Computed values

1. periclase (MgO), substitutional Fe impurity at the Mg site, net spin 5 μB at charge +1 and 4 μB at charge 0: r2SCAN (remark: such energies were too low in their lab check) vertical emission energy if radiative (electron capture at charge +1) 2.02 eV, vertical photoionization energy (electron release from charge 0) 4.30 eV, vertical emission energy if radiative (hole capture at charge 0) 1.39 eV, vertical photoionization energy (hole release from charge +1) 3.67 eV
2. CO2 adsorbed on bare Al(111), coverage 0.91 per nm², intact: rev-vdW-DF2 (remark: the same calculation in r2SCAN+rVV10 missed its lab check; at best metastable, as a reacted form is lower in r2SCAN+rVV10) adsorption energy (negative if bound) -0.60 eV
3. clean Si₀.₅Ge₀.₅(100)-p(2×2) with buckled dimers, C atom (in CH3In; bonded to 3 H and In) of reacted InMe3 (split into CH3In (on Ge and Si), CH3 (on Ge) and CH3 (on Si)), coverage 0.82 per nm²: HSE06 ΔSCF on r2SCAN+rVV10 geometries (remark: not checked against measurements; one random arrangement of the alloy; other products may be lower) core-level C 1s binding-energy shift (relative to C bonded to 3 H and In in gaseous InMe3) -0.89 eV
4. bare Ge(100), with buckled dimers (p(2×2)), band of the antisymmetric C-H stretch of CH3 bonded to Si (6 modes per cell) at the reacting site after the step SiMe3(NMe2) → SiMe3* + NMe2*, 1.3 nm² cell: r2SCAN+rVV10 (remark: the product may have lower forms) harmonic wavenumber of the band's lowest mode 3071 cm-1, harmonic wavenumber of the band's highest mode 3110 cm-1, harmonic wavenumber (as seen by a field normal to the surface) 3083 cm-1, harmonic wavenumber (as seen by a field parallel to the surface) 3091 cm-1
5. wurtzite AlN (space group P63mc), Sc on Al's site next to a vacancy of Al, charge 0, spin 3/2, about Cs symmetry, nucleus: N with 3 Al at 1.87 to 1.89 Å, with the most spin, mean of 2 alike: r2SCAN on HSE06 geometries quadrupole coupling eQVzz/h of ¹⁴N 4.86 MHz, net spin on the atom (in its Voronoi cell) 0.737 electrons
6. the reaction MoCp2Cl2* → MoCpCl2* + (Cp)* on Mo(110) precovered with 11.4 H per nm², 1.75 nm² cell: r2SCAN+rVV10//rev-vdW-DF2 (remark: the same calculation in rev-vdW-DF2 missed its lab check on clean surfaces' barriers; any barrier to entering the layer is left out; DFT didn't follow the whole path) energy of the transition state relative to the gas-phase reactant -1.15 eV
7. Mn adatom on Pd(100): RPBE (remark: the same calculation in r2SCAN+rVV10 missed its lab check on metal adatoms; the slab's magnetism may be an artefact) adsorption energy from the free atom (negative if bound) -3.534 eV
8. hydroxylated α-cristobalite SiO₂(101) (single silanols, 4.9 OH/nm²), band of the torsion of NH2 bonded to Mo (mixed with the skeletal bend at Mo bonded to two Cl, N and two O; wag of NH2 bonded to Mo; one mode per cell) at the reacting site after the step O-MoOCl3* + NH3 → O-MoOCl2(NH2)* + HCl (earlier: MoOCl4 binds at O-H and loses Cl as HCl), 1.6 nm² cell: PBEsol (remark: not checked against measurements; the product may have lower forms; less sure, as it couples to atoms that were held; rough, from few k-points) infrared intensity (per cell, summed over both in-plane directions) 71 km/mol
9. layered hexagonal (held flat) AlN with Mg on 12.5% of the cation sites and Zr on 12.5% of the cation sites, with the dopants confined to every second basal plane, stress-free, Al36Mg6Zr6N48 cell: PBEsol (remark: not checked against measurements) energy relative to the wurtzite phase 116.8 meV per formula unit
10. InGaZnO₄ quenched into the amorphous state at 3 K ps⁻¹, O atom (bonded to 2 In and 3 Zn; to 2 In and 2 Zn without the defect; 2.54 Å from the defect) at an O vacancy holding one H (charge -1; as H on metal; the missing O was bonded to 1 In, 1 Ga and 2 Zn; nearest metals Zn at 1.3 Å, Ga at 1.9 Å, Zn at 1.9 Å, In at 2.6 Å and Ga at 3.2 Å): HSE06 on r2SCAN geometries (remark: such values missed their lab check; a learned potential made the glass; it may ionize in a larger cell; metals trap two of the electrons, and in HSE06 such forms are almost never as stable as charge +1) quadrupole coupling C_Q of ¹⁷O 0.70 MHz
11. wurtzite GaN (space group P63mc), Be on Ga's site next to a vacancy of Ga, charge -1, spin 3/2, about C1 symmetry: HSE06 net spin on all the Be atoms 0.00 electrons, net spin on all the Ga atoms -0.04 electrons, net spin on all the N atoms 3.04 electrons
12. ZrSiO4 (space group I41/amd), vacancy of O next to interstitial H, charge 0, spin 1/2, about Cs symmetry, nucleus: Zr with 7 O at 2.14 to 2.29 Å, with the most spin: HSE06 (remark: hardly checked against measurements for such a metal; this charge is never the stable one; much of the isotropic part may be the PAW potential's error; the isotropic part is numerically unsure by about 3 MHz; the orbital term is left out, and may be large; the isotropic part lacks core polarization) principal ⁹¹Zr hyperfine value (smallest in size) 18.2 MHz, principal ⁹¹Zr hyperfine value (middle in size) 50.7 MHz, principal ⁹¹Zr hyperfine value (largest in size) 82.8 MHz
13. amorphous indium gallium oxide with an atomic In:Ga ratio of 1:1, O atom (bonded to 1 In and 2 Ga; 3.43 Å from the defect) at an O vacancy (charge 0; the missing O was bonded to 1 In and 2 Ga; nearest metals Ga at 1.5 Å, Ga at 1.7 Å, In at 2.3 Å, In at 3.5 Å and In at 3.6 Å): r2SCAN (remark: not checked against measurements; a learned potential made the glass; with the core hole its sign may differ) initial-state O 1s binding-energy shift (relative to its element's mean in the defect-free film) -0.62 eV, initial-state O 1s binding-energy shift (relative to the same atom without the defect) -0.19 eV
14. a free-standing (010) film of 6 cation layers cut from polar orthorhombic (Pca21) HfO2, polar axis c, with 2 × (O replaced by NH) on each face per 26 Å² cell: r2SCAN+rVV10 (remark: not checked against measurements; the bare film is only metastable) energy change from the bare film (per O replaced by NH, taking up NH3 and giving off H2O, negative if favorable) 0.892 eV
15. MgZnO₂ (space group No. 26), substitutional Ru impurity at the Zn site, an ordered alloy: G0W0@r2SCAN + r2SCAN relaxation energies (remark: less sure for a partly filled d or f shell; the host's gap may be too narrow; not converged with the cell's size; not checked against measurements) transition level above valence band (+2/+1) 2.36 eV
16. zincite (ZnO), substitutional B impurity at the O site, charge +3, B relaxed off the site, like an interstitial beside a vacancy, no free-carrier scattering, 1e20 defects/cm³, averaged over directions: HSE06 (partly with r2SCAN force constants) + T-matrix and Boltzmann transport (remark: the same calculation in r2SCAN missed its lab check on dopants that give free carriers; the defect's scattering is probably a little low; from a small supercell, whose images affect the defect strongly; the force constants are rough) lattice thermal conductivity at 200 K 26.9 W/(m K), lattice thermal conductivity at 400 K 16.3 W/(m K), lattice thermal conductivity at 600 K 11.9 W/(m K)
17. amorphous gallium zinc oxide with an atomic Ga:Zn ratio of 1:5, Zn atom (neighbours O at 1.94, 1.96 and 2.02 Å; H at 1.73 Å; nearest metal Zn at 2.89 Å; 1.73 Å from the defect) at an O vacancy holding two H (charge +2; as one H on metal and a hydroxyl; the missing O was bonded to 4 Zn; nearest metals Zn at 1.9 Å, Zn at 2.0 Å, Zn at 2.4 Å, Zn at 2.7 Å and Zn at 3.5 Å): HSE06 ΔSCF on r2SCAN geometries (remark: not checked against measurements; a learned potential made the glass; without the cell's charged background, about 0.2 eV higher per unit of positive charge) core-level Zn 2p binding-energy shift (relative to its element's mean in the defect-free film) 0.36 eV
18. Nb4N3 (space group I4/mmm), dissolved Ga, rich limits set by the pure elements or spontaneous vacancies, ignoring other compounds: RPBE on r2SCAN geometries (remark: the same calculation in r2SCAN missed its lab check) equilibrium activation energy of diffusion by Nb vacancies, from its most stable site (Nb-rich) 4.38 eV, equilibrium activation energy of diffusion by Nb vacancies, from its most stable site (N-rich) 3.01 eV
19. β-Ga₂O₃, substitutional Se impurity at the O site, on the O site with 3 Ga neighbours at a mean 1.91 Å, net spin 0 μB at charge +2 and 1 μB at charge +1: HSE06 (remark: a lower electronic state was found; one charge is never the lowest (negative U); one vibration describes it poorly; such values missed their lab check) Huang Rhys factor (charge +2, from the geometry of charge +1) 41, effective phonon energy (charge +2, along the +2/+1 configuration coordinate) 51 meV, effective phonon energy (charge +1, along the +2/+1 configuration coordinate) 33 meV
20. polar orthorhombic ZrO₂ (space group 29) with a cation-site Ce fraction of 12.5%, clamped to the polar phase's (001) plane at -2% biaxial strain, in its own lowest orientation, one quasi-random Zr28Ce4O64 cell: r2SCAN+rVV10 (remark: not checked against measurements) shortest edge of the pseudocubic cell 5.010 Å, middle edge of the pseudocubic cell 5.200 Å, longest edge of the pseudocubic cell 5.331 Å
21. a-Hf₂Si₂O₅N₂, reaction Si-O + NH3 → Si-NH2 + H-O of one molecule with one Si-O bond, at one 1.59 Å bond picked as typical, with the attacked Si bonded to 4 O, and the leaving O to 1 Si and 1 Hf at an angle of 129° to the bond: PBE0-D3(BJ) on r2SCAN+rVV10 geometries (remark: barely checked against measurements; a learned potential made the glass; probably about 0.2 eV too low, to judge by coupled cluster on molecules; the search is unsure in glasses with a metal; the highest of 2 saddles; a higher saddle may lie on the way) transition-state energy (relative to the free gas and the empty glass) 2.98 eV
22. amorphous In2O3, O atom (bonded to 4 In; 3.41 Å from the defect) at an O vacancy with one H 2.5 Å away (charge -1; as H on metal; the missing O was bonded to 3 In; the metals nearest to the vacant site are In at 1.7 Å, In at 2.0 Å, In at 2.5 Å, In at 3.3 Å and In at 4.0 Å): HSE06 on r2SCAN geometries (remark: such values missed their lab check; a learned potential made the glass; it may ionize in a larger cell; metals trap two of the electrons, and in HSE06 such forms are almost never as stable as charge +1) quadrupole coupling C_Q of ¹⁷O -1.53 MHz
23. hexagonal La2O3 (space group P-3m1), Cu on La's site, charge -1, spin 1/2, about Cs symmetry, nucleus: O with 1 Cu at 2.05 Å and 3 La at 2.35 to 2.38 Å, 2.05 Å from the atom with the most spin: r2SCAN on HSE06 geometries quadrupole coupling eQVzz/h of ¹⁷O -3.43 MHz, net spin on the atom (in its Voronoi cell) 0.104 electrons
24. amorphous Ga-Zn oxide (Ga:Zn = 2:1), Ga atom (neighbours O at 1.82, 1.87 and 1.88 Å; H at 1.54 Å; nearest metal Ga at 2.72 Å; 1.54 Å from the defect) at an O vacancy with one H 3.5 Å away (charge -1; as H on metal; the missing O was bonded to 2 Ga and 1 Zn; the metals nearest to the vacant site are Ga at 1.3 Å, Ga at 1.8 Å, Zn at 2.1 Å, Ga at 3.2 Å and Ga at 3.5 Å): HSE06 ΔSCF on r2SCAN geometries (remark: not checked against measurements; a learned potential made the glass; metals trap two of the electrons; without the cell's charged background, about 0.2 eV higher per unit of positive charge) core-level Ga 2p binding-energy shift (relative to its element's mean in the defect-free film) -0.48 eV
25. polar orthorhombic (Pca2_1) HfO₂, La on 12.5% of cation sites, Si on 6.25% of cation sites, compensating O vacancies on 3.12% of O sites, stress-free, one quasi-random Hf26La4Si2O62 cell, uniform polarization reversal with the polar and spacer layers swapping roles: r2SCAN+rVV10 (remark: this method missed its lab check; probably an upper bound; real films switch at far lower fields) intrinsic coercive field from the path's steepest slope (forward) 13.3 MV/cm, intrinsic coercive field from the path's steepest slope (backward) 2.6 MV/cm
26. Cl_Se-doped wurtzite CdSe (P63mc, 2.78% of Se sites, 4.9×10²⁰ cm⁻³), periodic array of neutral dopants, at the undoped r2SCAN+rVV10 lattice, no spin-orbit coupling: r2SCAN (remark: not checked against measurements) dopant scattering potential for electrons (rms matrix element times cell volume, between states 0.45 Å⁻¹ apart and 0.98 eV from the band edge) 50 eV Å³
27. amorphous indium gallium oxide with an atomic In:Ga ratio of 1:5, O atom (neighbours Ga at 1.84 Å (which has 4 O), In at 2.13 Å (5 O), In at 2.18 Å (6 O); 2.51 Å from the defect) at an O vacancy (charge 0; the missing O was bonded to 1 In and 2 Ga; nearest metals Ga at 1.5 Å, Ga at 1.7 Å, In at 2.2 Å, Ga at 3.5 Å and Ga at 3.6 Å): r2SCAN (remark: such values missed their lab check; a learned potential made the glass; the sign means little, as η is near 1) quadrupole coupling C_Q of ¹⁷O 3.67 MHz, field-gradient asymmetry η 0.90
28. reaction Al(hfac)Cl* → AlCl* + hfac* on Al/Cu-terminated θ-CuAl2(101), hfac: hexafluoroacetylacetonate: harmonic transition-state theory on RPBE//rev-vdW-DF2 (remark: the saddle has no imaginary mode on a rigid slab) log10 of the forward rate constant in s⁻¹ (200 °C) -1.0, log10 of the forward rate constant in s⁻¹ (300 °C) 1.6, log10 of the forward rate constant in s⁻¹ (400 °C) 3.4
29. LaSi2 (space group I41/amd), randomly placed Si atoms on La sites, 6.2 per 100 lattice sites, or 19% of the La sites: PBEsol (remark: many defects may have changed form on relaxing; not fully relaxed) root-mean-square displacement of the atoms from their lattice sites 0.36 Å, largest principal strain against the perfect crystal at equal volume (in any cell, uncertain by up to 2 points) 1.2 %
30. dissociation of adsorbed CH₂NH into adsorbed CH₂N and H on the Co/Si-terminated CoSi₂(110) surface: RPBE//rev-vdW-DF2 activation barrier from the adsorbed reactant 1.42 eV, energy of the transition state relative to the gas-phase reactant 0.10 eV
31. O₃ on the bare GaSb(110) surface, coverage 0.63 per nm², intact: rev-vdW-DF2//r2SCAN+rVV10 (remark: the same calculation in r2SCAN+rVV10 missed its lab check; at best metastable, as a reacted form is lower in r2SCAN+rVV10; a bond of the surface opens) adsorption energy (negative if bound) -2.40 eV
32. tetragonal (P42/nmc) HfO2 with Sc on 6.25% of the cation sites and H on 3.12% of the anion sites, stress-free, one quasi-random Hf30Sc2O62H2 cell: PBEsol (remark: not checked against measurements; the cell is held, and may deform if free) mean optical permittivity 5.19